Simulation summary

formula	space group	method	color coordinate L*	redness (a*)	CIELAB b* (+ yellow, − blue)	C* (CIELAB color)
MgZn2In	#38	r2SCAN meta-GGA	92	-1	-1	2
CaPd5Si	#123	r2SCAN meta-GGA	78	0.00	2	2
Y2Pt7Al12	P-6	r2SCAN meta-GGA	77	0.00	3	3
Ba2CdAl7	#115	r2SCAN meta-GGA	82	0.00	-2	2
Cu2Te2Se5	#12	r²SCAN+rVV10	76	1	2	2
Nb3WMo8	#71	r2SCAN meta-GGA	80	2	-2	3
HfV4W	#216	r2SCAN meta-GGA	84	-2	2	2
Sc2ZrInO	#123	r2SCAN meta-GGA	78	4	-2	4
Ca2CuZn6	#164	r2SCAN meta-GGA	92	-1	5	5
MgZrPt4Zn2	#123	r2SCAN meta-GGA	76	0.00	1	1
SrAg4In2Al	#166	r2SCAN meta-GGA	85	2	-1	2
UPuNiPt	#216	r2SCAN meta-GGA	81	0.00	2	2